At the r²SCAN level, La3Pd2PtSn3 (P-62m, no. 189) shows a quadrupole coupling size (Pd) of 254 MHz, a highest NQR line (Pd) of 76.1 MHz, a field gradient Vzz (Sn) of 9.17 ×10²¹ V/m² and a field gradient's asymmetry (Sn) of 0.64.

At the r²SCAN+rVV10 level, Y4SiI5 (C2/m, no. 12) shows a permittivity at 633 nm (ε1) of 4.6 and a permittivity at 633 nm (ε2) of 7.2.